We ran r2SCAN+D3(BJ)-ATM on YScInN3 (space group Imm2) and found that its me* is 0.42 m_e. We ran PBE on In2Ga3ScN6 (space group Pm) and found that its me* is 0.13 m_e. When In2Al2BAs5 (space group Cm) is calculated with PBEsol+D3(BJ), the me* is 0.09 m_e. We ran WC on Na3LiH4 (space group Pm-3m) and found that its me* is 0.63 m_e. We ran vdW-DF-cx on In2ClBr (space group Amm2) and found that its me* is 0.24 m_e. When a sheet of In4Se3S (space group Cm) (2 ML) is calculated with PBE+D3(BJ), the me* is 0.17 m_e. When Li6AsPO8 (space group Pm) is calculated with PBE, the me* is 0.78 m_e. We ran PBEsol on Mg2SnGeN4 (space group Pc) and found that its me* is 0.20 m_e. We ran PBEsol on MgCd2ZnTe3S (space group P1) and found that its me* is 0.11 m_e. We ran rev-vdW-DF2 on a sheet of LiSbO2 (space group P4mm) (2 ML) and found that its me* is 0.36 m_e. We ran PBEsol on Ta5NbO15 (space group P1) and found that its me* is 2.69 m_e. When δ-zinc dichloride is calculated with PBEsol, the me* is 0.44 m_e. We ran PBEsol on HfSnGeSi3N8 (space group Pm) and found that its me* is 0.37 m_e. We ran TPSS on InGaAlAs3 (space group Imm2) and found that its me* is 0.04 m_e. When PbGeBi2Te5 (space group P1) is calculated with LDA (remark: doubtful: the gap is so narrow that the bands may be inverted), the me* is 0.18 m_e. We ran PBEsol on ScGaO3 (space group R32) and found that its me* is 0.42 m_e. When cubic K2AgSbCl6 is calculated with r²SCAN, the me* is 0.36 m_e. We ran PBEsol on LiAg2Br3 (space group Cmmm) and found that its me* is 0.21 m_e. We ran PBEsol on Ti4Co4SbAs3 (space group P-43m) and found that its me* is 3.02 m_e. When a sheet of chromium(III) oxide chloride (space group Pmmn) (1 monolayer) is calculated with r2SCAN+rVV10, the me* is 1.18 m_e. We ran TPSS on PbMg2I3Br3 (space group Pm) and found that its me* is 0.87 m_e. We ran PBEsol on Cd4HgTe5 (space group Imm2) (remark: doubtful: the gap is so narrow that the bands may be inverted) and found that its me* is 0.03 m_e. When Si3Ge3N8 (space group R-3m) is calculated with PBEsol+D3, the me* is 0.32 m_e. When Na4CrSO8 (space group Amm2) is calculated with PBE (remark: doubtful), the me* is 4.26 m_e.